Computed values

| Formula | Space group | Theory | Result | observed |
|---|---|---|---|---|
| Ag2GaAlSe4 | I-4 | r²SCAN | thermal expansion contribution to the band gap temperature coefficient at room temperature -0.08 meV/K; band gap shift due to zero-point lattice expansion -15 meV; ΔE_g(300 K) from thermal expansion (incl. zero-point) -29 meV | - |
| wurtzite GaP | - | r²SCAN | (∂E_g/∂T)_V at room temperature -0.33 meV/K; band gap ZPR at fixed lattice parameters -62 meV; phonon-induced band gap shift at room temperature (fixed lattice, including zero-point motion) -128 meV | - |
| orthorhombic CsAgSe₄ | P2₁2₁2₁, #19 | r²SCAN | (∂E_g/∂T)_V at room temperature -0.98 meV/K; band gap ZPR at fixed lattice parameters -117 meV; phonon-induced band gap shift at room temperature (fixed lattice, including zero-point motion) -346 meV | - |
| tetragonal ordered Mg₀.₅Zn₀.₅Te | I4̄2d, #122 | r²SCAN | thermal expansion contribution to the band gap temperature coefficient at room temperature -0.11 meV/K; band gap shift due to zero-point lattice expansion -22 meV; ΔE_g(300 K) from thermal expansion (incl. zero-point) -39 meV | - |
| calcite-type ScBO₃ | R3̄c, #167 | r²SCAN | bandgap temperature coefficient dE_g/dT at room temperature -0.70 meV/K; band gap ZPR -692 meV; E_g(300 K) − E_g(static lattice) -788 meV; temperature-induced bandgap shift from 0 K to 300 K -96 meV; average high-frequency dielectric constant ε_∞ 3.60 | - |
| rhombohedral ZnAlPS | R3m, #160 | r²SCAN | bandgap temperature coefficient dE_g/dT at room temperature -0.45 meV/K; band gap ZPR -113 meV; E_g(300 K) − E_g(static lattice) -200 meV; temperature-induced bandgap shift from 0 K to 300 K -87 meV; average high-frequency dielectric constant ε_∞ 6.30 | - |
| monoclinic YSc₃O₆ | P2₁/m, #11 | r²SCAN | (∂E_g/∂T)_V at room temperature -0.25 meV/K; band gap ZPR at fixed lattice parameters -400 meV; phonon-induced band gap shift at room temperature (fixed lattice, including zero-point motion) -425 meV | - |
| cubic PtIn₆Ga₂O₈ | Fm3̄m, #225 | r²SCAN | (∂E_g/∂T)_V at room temperature -0.61 meV/K; band gap ZPR at fixed lattice parameters -300 meV; phonon-induced band gap shift at room temperature (fixed lattice, including zero-point motion) -429 meV | - |
| wurtzite-derived Zn₃MoN₄ | - | r²SCAN | (∂E_g/∂T)_V at room temperature -0.39 meV/K; band gap ZPR at fixed lattice parameters -240 meV; phonon-induced band gap shift at room temperature (fixed lattice, including zero-point motion) -307 meV | - |
| otavite (CdCO₃) | R3̄c, #167 | r²SCAN | bandgap temperature coefficient dE_g/dT at room temperature -1.21 meV/K; band gap ZPR -536 meV; E_g(300 K) − E_g(static lattice) -763 meV; temperature-induced bandgap shift from 0 K to 300 K -227 meV; average high-frequency dielectric constant ε_∞ 3.10 | - |
| YBi(PO4)2 | I-4m2 | r²SCAN | (∂E_g/∂T)_V at room temperature -0.96 meV/K; band gap ZPR at fixed lattice parameters -562 meV; phonon-induced band gap shift at room temperature (fixed lattice, including zero-point motion) -725 meV | - |
| scheelite-type BaWO₄ | I4₁/a, #88 | r²SCAN | (∂E_g/∂T)_V at room temperature -1.56 meV/K; band gap ZPR at fixed lattice parameters -658 meV; phonon-induced band gap shift at room temperature (fixed lattice, including zero-point motion) -959 meV | - |
| scheelite-type LiBiF₄ | - | r²SCAN | bandgap temperature coefficient dE_g/dT at room temperature -1.57 meV/K; band gap ZPR -887 meV; E_g(300 K) − E_g(static lattice) -1136 meV; temperature-induced bandgap shift from 0 K to 300 K -249 meV; average high-frequency dielectric constant ε_∞ 2.80 | - |
| AgCuCdSiTe4 | I-4 | r²SCAN | thermal expansion contribution to the band gap temperature coefficient at room temperature -0.08 meV/K; band gap shift due to zero-point lattice expansion -13 meV; ΔE_g(300 K) from thermal expansion (incl. zero-point) -27 meV | - |
| Sr2CaO3 | P-3m1 | r²SCAN | bandgap temperature coefficient dE_g/dT at room temperature -0.33 meV/K; band gap ZPR -360 meV; E_g(300 K) − E_g(static lattice) -394 meV; temperature-induced bandgap shift from 0 K to 300 K -34 meV; average high-frequency dielectric constant ε_∞ 3.50 | - |
| YAB (YAl₃(BO₃)₄) | R32, #155 | r²SCAN | bandgap temperature coefficient dE_g/dT at room temperature -0.59 meV/K; band gap ZPR -1182 meV; E_g(300 K) − E_g(static lattice) -1282 meV; temperature-induced bandgap shift from 0 K to 300 K -100 meV; average high-frequency dielectric constant ε_∞ 3.10 | - |
| orthorhombic BaYCuS₃ | Cmcm, #63 | r²SCAN | bandgap temperature coefficient dE_g/dT at room temperature -0.27 meV/K; band gap ZPR -111 meV; E_g(300 K) − E_g(static lattice) -159 meV; temperature-induced bandgap shift from 0 K to 300 K -48 meV; average high-frequency dielectric constant ε_∞ 6.00 | - |
| orthorhombic Mg₃WN₄ | Pmn2₁, #31 | r²SCAN | thermal expansion contribution to the band gap temperature coefficient at room temperature -0.04 meV/K; band gap shift due to zero-point lattice expansion -23 meV; ΔE_g(300 K) from thermal expansion (incl. zero-point) -27 meV | - |
| Ba3Ge2B6O16 | P-1 | r²SCAN | bandgap temperature coefficient dE_g/dT at room temperature -1.41 meV/K; band gap ZPR -858 meV; E_g(300 K) − E_g(static lattice) -1132 meV; temperature-induced bandgap shift from 0 K to 300 K -274 meV; average high-frequency dielectric constant ε_∞ 3.00 | - |
| orthorhombic ZnMoTeO₆ | P2₁2₁2, #18 | r²SCAN | (∂E_g/∂T)_V at room temperature -0.97 meV/K; band gap ZPR at fixed lattice parameters -550 meV; phonon-induced band gap shift at room temperature (fixed lattice, including zero-point motion) -729 meV | - |
| monoclinic In₂Si₂O₇ | C2/m, #12 | r²SCAN | thermal expansion contribution to the band gap temperature coefficient at room temperature -0.07 meV/K; band gap shift due to zero-point lattice expansion -55 meV; ΔE_g(300 K) from thermal expansion (incl. zero-point) -62 meV | - |
| CaIrO3-type MgGeO₃ | - | r²SCAN | (∂E_g/∂T)_V at room temperature -0.80 meV/K; band gap ZPR at fixed lattice parameters -597 meV; phonon-induced band gap shift at room temperature (fixed lattice, including zero-point motion) -717 meV | - |
| cubic RhSbSe | P2₁3, #198 | r²SCAN | thermal expansion contribution to the band gap temperature coefficient at room temperature -0.03 meV/K; band gap shift due to zero-point lattice expansion -5 meV; ΔE_g(300 K) from thermal expansion (incl. zero-point) -11 meV | - |
| cubic Sr₆TiO₈ | Fm3̄m, #225 | r²SCAN | thermal expansion contribution to the band gap temperature coefficient at room temperature -0.22 meV/K; band gap shift due to zero-point lattice expansion -41 meV; ΔE_g(300 K) from thermal expansion (incl. zero-point) -83 meV | - |
| tetragonal Cu₂ZnSnS₄ | I4̄, #82 | r²SCAN | bandgap temperature coefficient dE_g/dT at room temperature -0.20 meV/K; band gap ZPR -63 meV; E_g(300 K) − E_g(static lattice) -95 meV; temperature-induced bandgap shift from 0 K to 300 K -32 meV; average high-frequency dielectric constant ε_∞ 9.30 | electronic permittivity 6.95 (Sellmeier extrapolation to infinite wavelength, spectroscopic ellipsometry) |
| rhombohedral Na₂BeGeCl₆ | R3, #146 | r²SCAN | (∂E_g/∂T)_V at room temperature -2.81 meV/K; band gap ZPR at fixed lattice parameters -730 meV; phonon-induced band gap shift at room temperature (fixed lattice, including zero-point motion) -1307 meV | - |
| orthorhombic BaCuScTe₃ | Cmcm, #63 | r²SCAN | bandgap temperature coefficient dE_g/dT at room temperature 0.13 meV/K; band gap ZPR -26 meV; E_g(300 K) − E_g(static lattice) 15 meV; temperature-induced bandgap shift from 0 K to 300 K 41 meV; average high-frequency dielectric constant ε_∞ 9.60 | - |
| cubic Ba₂AlSbO₆ | Fm3̄m, #225 | r²SCAN | (∂E_g/∂T)_V at room temperature -0.38 meV/K; band gap ZPR at fixed lattice parameters -363 meV; phonon-induced band gap shift at room temperature (fixed lattice, including zero-point motion) -412 meV | - |
| black ZnP₂ | - | r²SCAN | bandgap temperature coefficient dE_g/dT at room temperature -0.27 meV/K; band gap ZPR -64 meV; E_g(300 K) − E_g(static lattice) -114 meV; temperature-induced bandgap shift from 0 K to 300 K -50 meV; average high-frequency dielectric constant ε_∞ 9.10 | - |
| α-MgSO₄ | - | r²SCAN | bandgap temperature coefficient dE_g/dT at room temperature -1.18 meV/K; band gap ZPR -851 meV; E_g(300 K) − E_g(static lattice) -1036 meV; temperature-induced bandgap shift from 0 K to 300 K -185 meV; average high-frequency dielectric constant ε_∞ 2.50 | - |
| monoclinic YCuSnS₃ | P2₁/m, #11 | r²SCAN | (∂E_g/∂T)_V at room temperature -0.44 meV/K; band gap ZPR at fixed lattice parameters -108 meV; phonon-induced band gap shift at room temperature (fixed lattice, including zero-point motion) -198 meV | - |
| rock-salt MgSe | Fm3̄m, #225 | r²SCAN | bandgap temperature coefficient dE_g/dT at room temperature -0.46 meV/K; band gap ZPR -149 meV; E_g(300 K) − E_g(static lattice) -231 meV; temperature-induced bandgap shift from 0 K to 300 K -82 meV; average high-frequency dielectric constant ε_∞ 5.80 | electronic permittivity 5.95 (rock-salt) |